Calculated properties

When Rh4InLiO8 (F-43m) is calculated with r²SCAN, the calculated electronic band gap is 0.94 eV. We ran r2SCAN+U+rVV10 on GaCrO3 (R3c) and found that its smallest separation ΔE_min to the next band for near-edge hole states is 0.05 eV, its m_h* along the lightest direction is 1.73 m_e, its maximum eigenvalue of the hole effective-mass tensor is 4.82 m_e and its VB1–VB2 splitting at the VBM is 0.27 eV. We ran PBEsol, harmonic on Au2Nb (P6/mmm) (element: Au) and found that its DFT-PBEsol per-axis ⟨u²⟩^(1/2) of Au at T = 298 K is 0.069 angstrom. When CrAl4 (Im-3m) (no spin) is calculated with r²SCAN, the volume is 18.2 Å³ per atom. When α-Cu2BaS2 is calculated with HSE, the calculated electronic band gap is 2.07 eV. Experimentally, it has a band gap of 2.3 eV (α). When Tc3Ti (I4/mmm) is calculated with r²SCAN, the formation energy per atom is -0.26 eV atom⁻¹. We ran HSE06+D3 on CsBiF4 (P21) and found that its total magnetic moment per atom is 0.00 μ_B/atom. When Cs2LiYBr6 (Fm-3m) is calculated with DD-r2SCANH with spin-orbit coupling, the calculated electronic band gap is 6.69 eV. When it is measured, the band gap is 5.7 eV. When Ga2BeTe4 (I-4) is calculated with r²SCAN, the ion-clamped dielectric constant is 8.97. We ran r2SCAN+rVV10 on Ba4H4ICl3 (P4mm) and found that its theoretical density is 4.42 g/cm3, its formation energy with respect to competing phases is 19 meV per atom and its E_coh is 3.75 eV atom⁻¹. When WVLiO6 (Cm) is calculated with r2SCAN+rVV10, the theoretical density is 5.47 g/cm3, the formation energy with respect to competing phases is 22 meV per atom and the E_coh is 5.99 eV atom⁻¹. We ran r²SCAN on AcCaBC2 (P21/m) and found that its total magnetic moment per atom is 0.00 μ_B/atom. We ran GGA-PBEsol on TcSc2Si (Fm-3m) and found that its ω_log is 16.8 meV, its defect-free London length λ_L is 49 nm, its clean-limit coherence length is 3420 nm and its λ_ep⟨(ħω)²⟩ is 177 meV². When Li2MgPb (F-43m) is calculated with r²SCAN, the theoretical density is 5.03 g/cm3, the formation energy with respect to competing phases is -28 meV per atom, the E_coh is 2.26 eV atom⁻¹ and the DOS at E_F is 0.08 per eV per atom. When Ce2GeSi3 (P-6m2) is calculated with GGA-PBEsol, the square-wire resistivity ρ (w = 8 nm, T = 300 K) is 29.7 micro-ohm cm. We ran GGA-PBEsol on TlAu3K2 (P63/mmc) and found that its total magnetic moment per atom is 0.00 μ_B/atom.